Calculated properties

| compound | space group | system | theory | remark | formation energy [eV/atom] |
|---|---|---|---|---|---|
| As1 Ca1 Cu4 Sb1 | Cmmm, No. 65 | - | MS0 | doubtful: it includes the strain energy of another functional's geometry | -0.31 |
| AlSbO4 | C2/m | - | hybrid DFT (HSE06) | - | -2.09 |
| Cr2 Te6 Ti1 | C2/m, No. 12 | - | OFR2 | doubtful: it includes the strain energy of another functional's geometry | -0.44 |
| Al2 Ni2 Pt1 Ru1 | P4mm, No. 99 | - | r2SCAN-L | doubtful: it includes the strain energy of another functional's geometry | -0.42 |
| Al2 Mo1 N2 Zr3 | P3m1, No. 156 | - | DFT (r2SCAN) | - | -0.95 |
| Pb2 S1 Te1 | R3m, No. 160 | - | DFT-LDA | doubtful: it includes the strain energy of another functional's geometry | -0.37 |
| TiAl3Cu | Cm | - | DFT (PBEsol) | - | -0.18 |
| Pt3 Se5 Te1 | R3, No. 146 | - | r2SCAN+D3(BJ) | - | -0.43 |
| Al2 Co6 Nb1 Rh6 Ta1 | Imm2, No. 44 | - | DFT (PBEsol) | - | -0.29 |
| Nb1 Pt1 S4 Se2 Ta1 | Cm, No. 8 | - | optB86b-vdW | doubtful: it includes the strain energy of another functional's geometry | -0.91 |
| Bi1 Br1 Po1 | P3m1, No. 156 | 2D sheet, 1 layer | MS2 | doubtful: it includes the strain energy of another functional's geometry | -0.40 |
| C3 N1 Ti3 V1 | R3m, No. 160 | - | DFT-LDA | doubtful: it includes the strain energy of another functional's geometry | -1.18 |
| Mo1 S3 Se1 V1 | Pm, No. 6 | - | rVV10 | - | -0.87 |
| In2 Ir3 Zr2 | R-3m, No. 166 | - | AM05 | doubtful: it includes the strain energy of another functional's geometry | -0.60 |
| Ge1 Si3 Ti2 | Pmm2, No. 25 | - | hybrid DFT (HSE06) | doubtful: it includes the strain energy of another functional's geometry | -0.34 |
| Ag1 As2 Cu1 Ga4 Te4 | C222, No. 21 | - | DFT (PBEsol) | doubtful: it relaxed to a cell whose proportions differ from the given one's by over 8% | -0.24 |
| Ca6CoNiMn2O12 | R32 | - | DFT (r2SCAN) | not the ground state | -2.61 |
| Ba3 La1 O8 Ru1 Zn1 | Amm2, No. 38 | - | SevenNet-0 (machine-learned potential) | - | -2.28 |
| InGa3Te2Se2 | Cm | - | DFT-LDA | doubtful: it includes the strain energy of another functional's geometry | -0.37 |
| As1 Cu1 Hf1 Si1 | P4/nmm, No. 129 | - | DFT (PBEsol) | - | -0.60 |
| Mg2 Se1 Te1 | R-3m, No. 166 | - | MACE-MPA-0 (machine-learned potential) | - | -1.01 |
| Ca2SnO4 | Pbam | - | PBEsol+D3(BJ) | doubtful: it includes the strain energy of another functional's geometry | -2.69 |
| Ag1 Al3 As1 P1 Te2 | I212121, No. 24 | - | PET-OMat-S (machine-learned potential) | - | -0.42 |
| Hf3 Mg1 N1 | Cmcm, No. 63 | - | BEEF-vdW | doubtful: it includes the strain energy of another functional's geometry | -0.64 |